Computed values

hexagonal NiPt (P-6m2, no. 187), (11-20) surface plane, 6.7-Å-thick slab by PET-OMat-S (machine-learned potential) => E_surf 2.20 J m-2
monoclinic Cu3Ni2 (C2/m, no. 12) by SevenNet-l3i5 (machine-learned potential) => V/N 11.3 A^3/atom
trigonal GeSSe (P3m1, no. 156), Va_S^× defect (site 2 of 2), 24 atoms per supercell, pure elements as reference by SevenNet-l3i5 (machine-learned potential) (remark: doubtful: it includes the strain energy of another functional's geometry) => defect formation energy 0.88 eV
monoclinic HfS4Sn (Pc, no. 7) by PBE => E_form -0.84 eV/atom
tetragonal Au4In2Rb (I4/mcm, no. 140), Cs_Rb defect, 1 of 4 replaced by r2SCAN => D(E) averaged from about 0.4 eV below to about 0.4 eV above E_F 0.325 states/eV per atom
rucklidgeite (Bi2PbTe4) by rev-vdW-DF2 => V/N 34.8 A^3/atom
hexagonal CSeTa2 (P-6m2, no. 187), (11-20) surface plane, 9.5-Å-thick slab by SevenNet-0 (machine-learned potential) => E_surf 1.27 J m-2
Ta2AgAl5 (P4/mmm), Cu substituting for Ag, 1 in 4 by r2SCAN => length of lattice vector a 3.869 Å, lattice constant c 8.574 Å, avg. dopant–NN distance (12 neighbors) 2.784 Å, change in average atomic volume -1.228 %